DFT results

Within DFT-r2SCAN, Br migration by the interstitial mechanism in MoN (space group Pnma) (at rest Br takes a site of N and pushes that atom out, at the highest saddle for diffusion in three dimensions, Br next to 6 N and 4 Mo, host N/Mo displaced off the lattice sites) is found to have a lower vibrational energy ħω of Br perpendicular to the migration path (host atoms fixed) of 32 meV and a vibrational quantum of Br for the higher of two modes orthogonal to the reaction coordinate (rigid host) of 40 meV.